DFT results

- Nb₄CoAs(101) slab [P4/mcc, No. 124], 7.8 Å thick film: r²SCAN work function 4.08 eV
- Hf₂Rh [Fd-3m, No. 227]: LDA near-Fermi-level density of states (DOS, window half-width ≈ 0.4 eV) 0.939 states/eV per atom
- NbMoN [P3m1], (11-20) surface, 6.2 Å film: GGA-PBEsol near-Fermi-level density of states (DOS, window half-width ≈ 0.2 eV) 0.818 states/eV per atom
- Ba₆AgN [R-3, No. 148], neutral point defect Hᵢ, pure-element reservoirs, 32-atom supercell: GAM (remark: doubtful: it includes the strain energy of another functional's geometry) defect formation energy -0.33 eV
- FrNa₂Cu₃P₂ [R-3m, No. 166], point defect Rb(Fr), 1 of 4 replaced: r2SCAN+SOC (remark: doubtful: it includes the strain energy of another functional's geometry) substitution energy E_sub -0.07 eV
- orthorhombic EuCoO₃(001) slab, 10.5 Å thick film: HSE (remark: doubtful) electron affinity χ 4.70 eV
- CoNi₃Si₄(110) slab [Pmc2₁, No. 26], 8.5 Å thick film: GGA-PBEsol surface energy γ 2.35 J m-2
- MgAg₃In₃ [R-3, No. 148]: PET-OMAD-S (machine-learned potential) C44 26.34 GPa, Poisson's ratio νH in the Hill approximation 0.310, polycrystalline longitudinal sound velocity 3.561 km/s, polycrystalline transverse sound velocity 1.869 km/s, Debye characteristic temperature from elastic data 223.3 K
- VCo₃ [Pm-3m, No. 221], point defect Ge(V), 1 of 8 replaced: r²SCAN near-Fermi-level density of states (DOS, window half-width ≈ 0.4 eV) 0.828 states/eV per atom
- Cu₃AsSe₄ [I-42m, No. 121], point defect Rh(Cu) (site 1 of 2), 1 of 12 replaced: MACE-MPA-0 (machine-learned potential) substitution energy E_sub 0.36 eV
- RbBaBr₃ [Pmmn, No. 59], point defect Sr(Rb), 1 of 6 replaced: r2SCAN+rVV10 M_tot per cell 1 μB, maximum local spin moment 0.055 μB
- Nb3VGa2C2 [P3m1], (11-20) surface, 4.6 Å film: r²SCAN surface energy γ 2.44 J m-2
- Pb₂CdS₃ [Imm2, No. 44]: r²SCAN unit-cell edge length a 4.185 Å, b-axis lattice constant 17.16 Å, c lattice constant 4.261 Å
- TiNb₂C₂ [C2/c, No. 15]: BLYP near-Fermi-level density of states (DOS, window half-width ≈ 0.4 eV) 0.541 states/eV per atom
- Bi₃SbS₆, (110) surface slab, with a thickness of about 8 Å, orientation given in the ordered crystal's own axes: mTASK valence band maximum below the vacuum level 5.07 eV
- HfZrH4S4 [C2/m]: rev-vdW-DF2 average volume per atom 19.8 Å³ per atom
- FrSnAs(10-10) slab [P6₃mc, No. 186], 3.7 Å thick film: r²SCAN valence band maximum below the vacuum level 3.54 eV
- Ta3WCr8 [P3m1]: optB88-vdW near-Fermi-level density of states (DOS, window half-width ≈ 0.4 eV) 1.146 states/eV per atom
- K₂PdF₃Br(010) slab [Amm2, No. 38], 19.8 Å thick film: GGA-PBEsol calculated band-gap energy 0.90 eV
- Pd₄Ga₃Ge [R3, No. 146]: r²SCAN unit-cell edge length a 6.983 Å, c lattice constant 8.489 Å, ρ_calc 9.831 g cm⁻³, average nearest-neighbor distance 2.546 Å, average distance from Ge to its 13 nearest neighbors 2.836 Å
- ZrCu₄Al₈ [Immm, No. 71], neutral point defect V(Al) (12-fold site), pure-element reservoirs, 26-atom supercell: r²SCAN defect formation energy 0.28 eV
- NiAu₆Cu₅ [Immm, No. 71]: PET-OMat-S (machine-learned potential) K0 143 GPa
- CaMg₅Y₄ [P4/mmm, No. 123]: r2SCAN+D3(BJ) near-Fermi-level density of states (DOS, window half-width ≈ 0.2 eV) 0.981 states/eV per atom
- HgZnS₂ [I-42d, No. 122], point defect Li(Zn), 1 of 8 replaced: r2SCAN+rVV10 substitution energy E_sub 0.43 eV